Calculated properties

## 4H-SiC (space group P63mc), Tc on Si's site, 4H polytype, charge +1, spin 1, on the quasi-cubic site of Si, about C3v symmetry, nucleus: C with 3 Si at 1.89 to 1.91 Å and 1 Tc at 1.97 Å, 1.97 Å from the atom with the most spin, mean of 3 alike
DD-PBE0 on HSE06 geometries results
¹³C Fermi contact term a: -11.4 MHz
dipolar ¹³C hyperfine coupling constant T (A∥ = a_iso + 2T): -1.14 MHz
net spin within the atom's Voronoi cell: 0.034 electrons